Calculated properties

rev-vdW-DF2 predicts that gaseous In2(C4H7O3)2(Me)4 (C4H7O3 has SMILES COC(=O)C(C)[O-]) (from the crystal with space group P21) has a dipole moment of 0.00 D, a harmonic wavenumber of the lowest-frequency vibrational mode of 16 cm⁻¹, an In-O bond length (avg.) of 2.237 Å and an In-C bond length (avg.) of 2.162 Å. ωB97X-D3(BJ) gives gaseous Cu(SiHCl2)(acac) (acac: acetylacetonate) a dipole moment of 5.34 D. ωB97X-D3(BJ) predicts that gaseous TaH3CpI has a dipole moment of 3.82 D. ωB97X-D3(BJ) predicts that gaseous WO(CH3)2Cl2 has a dipole moment of 2.01 D. ωB97X-D3(BJ) gives gaseous Ga((CH3)3CNH)(CH3)2 a dipole moment of 0.28 D. ωB97X-D3(BJ) gives gaseous PtOCl2(CO)2 (remark: a species has a lower, rearranged form) a dipole moment of 5.85 D. ωB97X-D3(BJ) gives gaseous Nb(OH)3Cl2 a dipole moment of 1.81 D. ωB97X-D3(BJ) gives gaseous Co(CH3CH(CH3)O)(tmeda)Cl (tmeda: tetramethylethylenediamine) a dipole moment of 7.22 D. rev-vdW-DF2 predicts that gaseous Ce(C13H23)3 (C13H23 has SMILES C=C(C=C([CH2-])C(C)(C)C)C(C)(C)C) (from the crystal with space group P-1, Z = 2 per primitive cell) has a dipole moment of 0.04 D and a Ce-C bond length (avg.) of 2.882 Å. ωB97M-V without VV10//ωB97X-D3(BJ) predicts that gaseous PdCl2(cod) (name: dichloro(1,5-cyclooctadiene)palladium) has a dipole moment of 9.41 D. PBE0-D3(BJ) gives gaseous SiF4(thf) (thf: tetrahydrofuran) a dipole moment of 5.79 D. ωB97X-D3(BJ) predicts that gaseous Pt(CH2CHCH2)I has a dipole moment of 5.32 D. ωB97X-D3(BJ) predicts that gaseous Rh(CH2CHCH2)2(CH3C(O)O) has a dipole moment of 1.97 D. ωB97X-D3(BJ) predicts that gaseous Ru(SiH2ClO)ClF4 (remark: spin-contaminated; a species has a lower, rearranged form) has a dipole moment of 5.53 D. ωB97X-D3(BJ) predicts that gaseous SiF3OOH has a dipole moment of 1.95 D. ωB97X-D3(BJ) predicts that gaseous Sc(HCOO)CpCl has a dipole moment of 3.24 D. ωB97X-D3(BJ) predicts that gaseous Ta(NH2)2Cl3 has a dipole moment of 2.71 D. ωB97X-D3(BJ) gives gaseous Ga(OOH)F2 a dipole moment of 2.15 D. ωB97X-D3(BJ) gives gaseous RuH(Me-amd)2(SiHCl2)(CO) (Me-amd: N,N'-dimethylacetamidinate) a dipole moment of 9.18 D. rev-vdW-DF2 gives gaseous Re(C13H19)(CO)2 (C13H19 has SMILES C=CCCc1c(C)c(C)c(C)[c-]1C) (from the crystal with space group P21/c, Z = 4 per primitive cell) a dipole moment of 5.72 D and a Re-C bond length (avg.) of 2.198 Å. ωB97M-V without VV10//ωB97X-D3(BJ) predicts that gaseous NbF4(OiPr) (name: tetrafluoro(isopropoxo)niobium) has a dipole moment of 4.57 D. ωB97X-D3(BJ) gives gaseous Ti(CH3CH(CH3)O)3(CH3C(CH3)O) a dipole moment of 2.25 D. ωB97M-V without VV10//ωB97X-D3(BJ) predicts that gaseous SnCl3(hfac) (name: trichloro(hexafluoroacetylacetonato)tin) has a dipole moment of 2.99 D. ωB97X-D3(BJ) predicts that gaseous TaCl2F3 has a dipole moment of 0.52 D. ωB97X-D3(BJ) gives gaseous RhH(acac)(SH)(CO) (acac: acetylacetonate) a dipole moment of 4.75 D.